Computed values

[r2SCAN+rVV10] Hf(NMe2)4 adsorbed on fluorinated wurtzite ZnO(10-10), with 11.9 F per nm², molecular adsorption, coverage 0.50 nm⁻² (remark: the surface is metastable, as it has a lower form; a bond of the surface opens): shortest Hf-F bond length between adsorbate and surface = 2.16 Å, shortest N-Zn bond length between adsorbate and surface = 1.94 Å, largest change in hafnium-nitrogen bond length on adsorption = 0.241 Å, largest change in carbon-nitrogen bond length on adsorption = 0.036 Å
[r2SCAN+rVV10] t-phase (P42/nmc) ZrO2 with Al and Ce dopants on 6.25% and 3.12% of the cation sites and compensating vacancies on 1.56% of the O sublattice, fully relaxed, single Zr29Al2CeO63 SQS (remark: this method missed its lab check): total energy relative to the ferroelectric orthorhombic phase (Pca21) = -29.1 meV per formula unit
[B2GP-PLYP-D3(BJ)//ωB97X-D3(BJ)] gas-phase dissociative electron attachment e⁻ + InF3(py) → InF2(py)⁻ (as loosely held pieces) + F, py: pyridine (remark: not checked against measurements): thermochemical onset at 0 K = 2.26 eV
[DLPNO-CCSD(T)/CBS//B3LYP-D4 plus ωB97M-V/SMD solvation] aqueous cleavage of the Si-Cl bond of Si(OSiH3)(OH)2-Cl (a cluster model of SiO2 with leftover Cl) by F⁻, plus 3 explicit H2O, etchant conc. 1 M, proceeding associatively (remark: this method missed its lab check; the change with temperature is unreliable): log10(k_Eyring/s⁻¹) per bond at 80 °C with 1 mol/L etchant = 6.6